Simulation summary

According to r2SCAN+D3, BiZrTe$_{3}$ [R3m, no. 160] has a crystallographic density D$_{x}$ of 7.25 g/cm3, an energy above the convex hull of competing phases of 142 meV/atom and a Fermi-level density of states of 0.64 per eV per atom.

At the r²SCAN level, ScAl$_{19}$N$_{18}$ [P3m1, no. 156] shows an E$_{f}$ of -1.52 eV atom⁻¹.